Simulation summary

According to r2SCAN, the Ca6Pt5Ag(010) surface in Cmmm (14.6 Å thick film) has a density of states within about 0.2 eV of the Fermi level of 0.178 states/eV per atom.
According to LDA, the Ta8Rh(110) surface in I4/mmm (13.6 Å thick film) has a density of states within about 0.2 eV of the Fermi level of 0.936 states/eV per atom.
According to PBEsol, Ti3VFe4 in P4/mmm has a density of states within about 0.2 eV of the Fermi level of 0.688 states/eV per atom, a spin polarisation near the Fermi level of 41.91 %, a shear modulus (Hill average) of 92.95 GPa, a Young's modulus (Hill average) of 243.9 GPa, an elastic constant C11 of 379.3 GPa and an elastic constant C12 of 133.6 GPa.
At the PBEsol level, a (110)-oriented film of ScAg8Zn2 (~8 Å thick, indexed on the ordered crystal's axes) shows a density of states within about 0.2 eV of the Fermi level of 0.449 states/eV per atom.
At the optB88-vdW level, the Ta2WMoC4(11-20) surface in P3m1 (5.9 Å thick film) shows a density of states within about 0.2 eV of the Fermi level of 0.641 states/eV per atom.
According to v2-sregTM, PdSn4 in P4/nbm has a density of states within about 0.2 eV of the Fermi level of 0.470 states/eV per atom.
According to PBEsol, the Ti5Mo3(110) surface in P4/mmm (4.5 Å thick film) has a density of states within about 0.2 eV of the Fermi level of 1.240 states/eV per atom.
At the r²SCAN+SOC level, the HfTi2C2(11-20) surface in R-3m (9.4 Å thick film) shows a density of states within about 0.2 eV of the Fermi level of 0.662 states/eV per atom.
According to BEEF-vdW, the (11-20) surface of SrCaAu2Zn2 in P-3m1 (11.3 Å film) has a density of states within about 0.2 eV of the Fermi level of 0.543 states/eV per atom.
According to r2SCAN, the ZrPd5Ag2(100) surface in I4/mmm (8.1 Å thick film) has a density of states within about 0.2 eV of the Fermi level of 0.280 states/eV per atom.
At the PBEsol level, the TaPt(110) surface in Cmcm (10.8 Å thick film) shows a density of states within about 0.2 eV of the Fermi level of 1.003 states/eV per atom.
At the PBEsol level, the In3Sb2(10-10) surface in P-3m1 (4.2 Å thick film) (remark: doubtful) shows a density of states within about 0.2 eV of the Fermi level of 0.778 states/eV per atom.